Calculated properties

At the LDA level, rutile TaO2 (space group P42/mnm) (-1.2% biaxial strain in the (110) plane) shows a density of states within about 0.2 eV of the Fermi energy of 0.369 states/eV per atom.

At the PBEsol level, Hf3Pt2NiAl3 (space group No. 189) shows a density of states within about 0.2 eV of the Fermi energy of 0.286 states/eV per atom.

According to PBEsol, Fe2S3 (space group No. 167) has a density of states within about 0.2 eV of the Fermi energy of 0.601 states/eV per atom.

According to PBEsol, Ba3Pb2Si2 (space group No. 71) (on the lattice of Ba3Ge2Si2) has a density of states within about 0.2 eV of the Fermi energy of 0.640 states/eV per atom.

At the LDA level, CrPt2 (space group No. 8) shows a density of states within about 0.2 eV of the Fermi energy of 1.389 states/eV per atom.

According to MS-PBEl, CrGeO3 (space group No. 51) (no spin) has a density of states within about 0.2 eV of the Fermi energy of 0.499 states/eV per atom.

According to PBEsol, TaPt5 (space group No. 189) has a density of states within about 0.2 eV of the Fermi energy of 0.686 states/eV per atom.

According to r2SCAN, TiRu (space group No. 74) has a density of states within about 0.2 eV of the Fermi energy of 0.723 states/eV per atom and a ⟨v_F⟩ of 4.087 10⁵ m/s.

At the PBEsol level, Zr4CrN5 (space group No. 166) (+2.4% uniaxial strain along [0001]) shows a density of states within about 0.2 eV of the Fermi energy of 0.301 states/eV per atom, a spin polarization near E_F of -15.86 %, a maximum spin magnetic moment on a single atom of 2.126 Bohr magnetons, a strain energy E_s of 6.237 meV per atom and a uniaxial stress σ (positive in tension) of 7.814 GPa.

At the LDA level, IrCuZn6 (space group No. 25) shows a density of states within about 0.2 eV of the Fermi energy of 0.293 states/eV per atom.

At the LDA level, MgCd2Hg2Te5 (space group No. 12) shows a density of states within about 0.2 eV of the Fermi energy of 0.445 states/eV per atom.

At the LDA level, SmCoSi (space group P4/nmm) (at 9 GPa) shows a density of states within about 0.2 eV of the Fermi energy of 3.646 states/eV per atom, a spin polarization near E_F of 82.30 % and a maximum spin magnetic moment on a single atom of 5.512 Bohr magnetons.

According to PBEsol+D3(BJ), SbGa3P2As2 (space group No. 8) has a density of states within about 0.2 eV of the Fermi energy of 0.087 states/eV per atom.

At the LDA level, USiS (space group No. 129) (+2.4% biaxial strain in the (001) plane) shows a density of states within about 0.2 eV of the Fermi energy of 1.773 states/eV per atom, a spin polarization near E_F of 61.41 %, a maximum spin magnetic moment on a single atom of 1.338 Bohr magnetons, a strain energy E_s of 22.00 meV per atom and a mean in-plane stress σ_∥ (positive = tensile) of 7.640 GPa.

At the LAK level, Y2Re2CSi2 (space group C2/m) shows a density of states within about 0.2 eV of the Fermi energy of 0.517 states/eV per atom.

At the HSE12 level, Zr8W (space group I4/mmm) (-1% biaxial strain in the (001) plane) shows a density of states within about 0.2 eV of the Fermi energy of 1.187 states/eV per atom.

According to r2SCAN, Au2Zn3Ga3 (space group No. 155) has a density of states within about 0.2 eV of the Fermi energy of 0.184 states/eV per atom.

At the PBEsol level, NbV4Rh (space group F-43m) (-3% uniaxial strain along [001]) shows a density of states within about 0.2 eV of the Fermi energy of 1.261 states/eV per atom, a strain energy E_s of 7.448 meV per atom and a uniaxial stress σ (positive in tension) of -5.573 GPa.

According to rVV10, USnS (space group P4/nmm) has a density of states within about 0.2 eV of the Fermi energy of 1.787 states/eV per atom, a spin polarization near E_F of 86.51 % and a maximum spin magnetic moment on a single atom of 2.321 Bohr magnetons.

According to HSE06, Pd2Sn3 (space group No. 194) (-4.5% biaxial strain in the (10-10) plane, other dimensions held) has a density of states within about 0.2 eV of the Fermi energy of 0.228 states/eV per atom, a strain energy E_s of 67.99 meV per atom and a mean in-plane stress σ_∥ (positive = tensile) of -12.73 GPa.

According to mBEEF, V2Rh2In (space group No. 139) has a density of states within about 0.2 eV of the Fermi energy of 0.727 states/eV per atom.

At the PBEsol level, MgLaFe2Sb2 (space group No. 164) shows a density of states within about 0.2 eV of the Fermi energy of 1.164 states/eV per atom and a maximum spin magnetic moment on a single atom of 1.807 Bohr magnetons.

According to rSCAN, TiWCSi (space group No. 160) (+1.2% biaxial strain in the (0001) plane) has a density of states within about 0.2 eV of the Fermi energy of 0.652 states/eV per atom and a ⟨v_F⟩ of 3.707 10⁵ m/s.

According to PBEsol, AlBPSb (space group No. 6) (-3% biaxial strain in the (001) plane) has a density of states within about 0.2 eV of the Fermi energy of 0.204 states/eV per atom, a strain energy E_s of 11.11 meV per atom and a mean in-plane stress σ_∥ (positive = tensile) of -3.004 GPa.